{"compound": "Ni5Fe2", "space_group": "C2/m", "system": "(001) plane strained biaxially by +1.5%", "method": "PBEsol", "a-axis lattice constant [Å]": 8.299, "unit-cell parameter b [Å]": 2.498, "cell length c [Å]": 7.293, "ρ_calc [g/cm^3]": 8.934, "average nearest-neighbor distance [Å]": 2.448, "shortest bond length from Ni to its first coordination sphere [Å]": 2.424}
{"compound": "Zn6S5Se", "space_group": "P-4m2", "system": "+3% uniaxial strain along [110]", "method": "PBEsol", "a-axis lattice constant [Å]": 3.859, "cell length c [Å]": 16.01, "ρ_calc [g/cm^3]": 4.401, "average nearest-neighbor distance [Å]": 2.339, "shortest bond length from S to its first coordination sphere [Å]": 2.332, "first-shell S bond distance (max.) [Å]": 2.333}
{"compound": "InMg5", "space_group": "P-62m", "system": "(0001) plane strained biaxially by +1.6%", "method": "PBE", "a-axis lattice constant [Å]": 5.645, "cell length c [Å]": 5.086, "ρ_calc [g/cm^3]": 2.796, "average nearest-neighbor distance [Å]": 3.163, "shortest bond length from In to its first coordination sphere [Å]": 3.163, "first-shell In bond distance (max.) [Å]": 3.259}
{"compound": "BaPt5", "space_group": "P6/mmm", "method": "r2SCAN", "a-axis lattice constant [Å]": 5.583, "cell length c [Å]": 4.313, "ρ_calc [g/cm^3]": 15.87, "average nearest-neighbor distance [Å]": 2.781, "experimental value": "a = 5.505, c = 4.337 Å (CaCu5 type, X-ray powder diffraction), density 16.21 g/cm³ (CaCu5 type, X-ray density, X-ray powder diffraction)"}
{"compound": "NbTaCu6Te8", "space_group": "P-42m", "system": "(110) plane strained biaxially by -0.8%", "method": "PBEsol", "a-axis lattice constant [Å]": 5.850, "cell length c [Å]": 11.62, "ρ_calc [g/cm^3]": 6.996, "average nearest-neighbor distance [Å]": 2.577, "shortest bond length from Nb to its first coordination sphere [Å]": 2.643, "first-shell Nb bond distance (max.) [Å]": 2.925}
{"compound": "NiTiSi4", "space_group": "R-3m", "method": "PBEsol", "a-axis lattice constant [Å]": 3.642, "cell length c [Å]": 22.63, "ρ_calc [g/cm^3]": 4.194, "average nearest-neighbor distance [Å]": 2.352, "shortest bond length from Ti to its first coordination sphere [Å]": 2.577, "first-shell Ti bond distance (max.) [Å]": 2.737}
{"compound": "NbTaAsP", "space_group": "Cm", "system": "uniaxial strain ε = +2.4% along [010]", "method": "r2SCAN", "a-axis lattice constant [Å]": 11.99, "unit-cell parameter b [Å]": 3.474, "cell length c [Å]": 10.06, "ρ_calc [g/cm^3]": 9.401, "average nearest-neighbor distance [Å]": 2.561, "shortest bond length from P to its first coordination sphere [Å]": 2.516}
{"compound": "cubic K2ReBr6", "space_group": "Fm-3m", "method": "PBE", "remark": "not the ground state", "a-axis lattice constant [Å]": 10.65, "ρ_calc [g/cm^3]": 4.094, "average nearest-neighbor distance [Å]": 2.806, "experimental value": "a = 10.44 Å (K2PtCl6 type), density 4.4 g/cm³ (J1_1 type, X-ray density)"}
{"compound": "MoSTe", "space_group": "R3m", "method": "PBE+D3(BJ)", "a-axis lattice constant [Å]": 3.324, "cell length c [Å]": 18.94, "ρ_calc [g/cm^3]": 7.027, "average nearest-neighbor distance [Å]": 2.515}
{"compound": "Ni3Fe2Mn", "space_group": "Pmmm", "system": "(100) plane strained biaxially by +1.5%", "method": "PBEsol", "a-axis lattice constant [Å]": 2.438, "unit-cell parameter b [Å]": 3.600, "cell length c [Å]": 7.484, "ρ_calc [g/cm^3]": 8.662, "average nearest-neighbor distance [Å]": 2.438, "shortest bond length from Mn to its first coordination sphere [Å]": 2.438}
{"compound": "ReMoS4", "space_group": "P-6m2", "method": "rev-vdW-DF2", "a-axis lattice constant [Å]": 3.164, "cell length c [Å]": 12.18, "ρ_calc [g/cm^3]": 6.455, "average nearest-neighbor distance [Å]": 2.409}
{"compound": "alpha-NiS", "method": "PBE", "a-axis lattice constant [Å]": 3.451, "cell length c [Å]": 5.191, "ρ_calc [g/cm^3]": 5.631, "average nearest-neighbor distance [Å]": 2.378, "shortest bond length from S to its first coordination sphere [Å]": 2.378, "first-shell S bond distance (max.) [Å]": 2.378, "experimental value": "a = 3.42, c = 5.3 Å (β, B8), density 5.5 g/cm³ (NiAs type)"}
{"compound": "Cd2Mg2STe3", "space_group": "Pmm2", "method": "r2SCAN", "a-axis lattice constant [Å]": 4.493, "unit-cell parameter b [Å]": 9.002, "cell length c [Å]": 6.233, "ρ_calc [g/cm^3]": 4.534, "average nearest-neighbor distance [Å]": 2.651}
{"compound": "2H-SnS2", "space_group": "P-3m1", "system": "+1.6% biaxial strain in the (0001) plane", "method": "PBE+D3(BJ)", "a-axis lattice constant [Å]": 3.726, "ρ_calc [g/cm^3]": 4.421, "average nearest-neighbor distance [Å]": 2.599, "shortest bond length from S to its first coordination sphere [Å]": 2.599, "first-shell S bond distance (max.) [Å]": 2.599, "experimental value": "SnS2 (P-3m1): a = 3.649, c = 5.902 Å (single crystal, grown by chlorine vapor transport, 730-680 C, X-ray diffraction); unstrained SnS2 (P-3m1): density 4.5 g/cm³ (288 to 298 K)"}
{"compound": "HgF2", "space_group": "Fm-3m", "method": "PBE", "a-axis lattice constant [Å]": 5.651, "ρ_calc [g/cm^3]": 8.782, "average nearest-neighbor distance [Å]": 2.447, "experimental value": "a = 5.537 Å (fluorite, 298 K)"}
{"compound": "MnFe2Ga", "space_group": "I4/mmm", "system": "+0.75% biaxial strain in the (001) plane", "method": "PBEsol", "a-axis lattice constant [Å]": 3.968, "cell length c [Å]": 5.648, "ρ_calc [g/cm^3]": 8.829, "average nearest-neighbor distance [Å]": 2.435, "shortest bond length from Fe to its first coordination sphere [Å]": 2.435, "first-shell Fe bond distance (max.) [Å]": 2.435}